When a Se(Cu) center in delafossite LaCuO2 (R-3m) (site fraction 1/8) is calculated with r²SCAN (remark: doubtful: the result may have an error that comes from the set-up or the analysis), the largest local spin magnetic moment μ_spin is 0.243 Bohr magnetons. When the (100) surface of NaLi2CrO4 (I-42m) (12.5 Å film) is calculated with HISS, the largest local spin magnetic moment μ_spin is 0.881 Bohr magnetons. When monoclinic RbVOI4 (C2/m) is calculated with HSE06+D3(BJ), the largest local spin magnetic moment μ_spin is 1.386 Bohr magnetons. When scheelite TmVO4(001) surface (t_film = 5.5 Å) is calculated with GGA-PBEsol, the largest local spin magnetic moment μ_spin is 1.802 Bohr magnetons. We ran HSE12 on monoclinic InGaCuO4 (Cm) and found that its largest local spin magnetic moment μ_spin is 0.801 Bohr magnetons. When Hf3TiBr10I2 (Cm) is calculated with HSE12s, the largest local spin magnetic moment μ_spin is 1.587 Bohr magnetons. When a (100) film of KMnF3 (about 9 Å thick) is calculated with r²SCAN (remark: not the ground state), the largest local spin magnetic moment μ_spin is 4.416 Bohr magnetons. When tetragonal La3Cr2N6 (I4/mmm) is calculated with OFR2 (remark: doubtful), the largest local spin magnetic moment μ_spin is 1.027 Bohr magnetons. When BaOsF6 (R-3m) is calculated with GGA-PBEsol, the largest local spin magnetic moment μ_spin is 1.149 Bohr magnetons. We ran HISS on orthorhombic Hf3MnN(110) surface (Cmcm) (t_film = 9.3 Å) and found that its largest local spin magnetic moment μ_spin is 4.439 Bohr magnetons. We ran HSE on cubic Fr3FeF6(110) surface (Fm-3m) (t_film = 6.8 Å) and found that its largest local spin magnetic moment μ_spin is 4.236 Bohr magnetons. When I substituting for Te (site 1 of 3) in TiPt2Se3Te3 (P3m1) (1 in 12) is calculated with HSE06+D3(BJ) (remark: doubtful), the largest local spin magnetic moment μ_spin is 0.529 Bohr magnetons.